Simulation summary

* Zn2Ti3O8 in R-3m: DFT (r2SCAN) shear modulus 59.8 GPa, Young's modulus 159 GPa, Poisson ratio 0.33, density 4.61 g/cm³, hydrostatic bulk modulus 149 GPa, universal anisotropy index 2.9 [experimental value: ZnTi1.5O4 (alloy, spinel, Fd-3m): density = 4.52 g/cm³ (X-ray density)]
* La4Mg3Ir2 in P2/m: DFT (r2SCAN) shear modulus 20.8 GPa, Young's modulus 53.6 GPa, Poisson ratio 0.29, density 6.66 g/cm³, hydrostatic bulk modulus 41.5 GPa, universal anisotropy index 0.35
* CaAgAl3 in I4mm: DFT (r2SCAN) shear modulus 33.2 GPa, Young's modulus 86.0 GPa, Poisson ratio 0.29, density 3.72 g/cm³, hydrostatic bulk modulus 69.3 GPa, universal anisotropy index 0.65
* Al2CS in P-4m2: DFT (r2SCAN) shear modulus 74.6 GPa, Young's modulus 186 GPa, Poisson ratio 0.25, density 2.68 g/cm³, hydrostatic bulk modulus 122 GPa, universal anisotropy index 0.85